Calculated properties

- BCPSi [P3m1]: HSE06 with spin-orbit coupling offset of the lowest direct bandgap above the fundamental bandgap (HSE06 hybrid functional with spin–orbit interaction) 1.99 eV, decrease in the HSE06 bandgap on including SOC 0.02 eV
- Zn3BeTe4 [Pmn21]: HSE06 with spin-orbit coupling offset of the lowest direct bandgap above the fundamental bandgap (HSE06 hybrid functional with spin–orbit interaction) 0.00 eV, decrease in the HSE06 bandgap on including SOC 0.31 eV
- BeAl2C2 [P-3m1]: HSE06 with spin-orbit coupling offset of the lowest direct bandgap above the fundamental bandgap (HSE06 hybrid functional with spin–orbit interaction) 0.99 eV, decrease in the HSE06 bandgap on including SOC 0.00 eV
- zincblende GeSi: HSE06 with spin-orbit coupling offset of the lowest direct bandgap above the fundamental bandgap (HSE06 hybrid functional with spin–orbit interaction) 1.54 eV, decrease in the HSE06 bandgap on including SOC 0.06 eV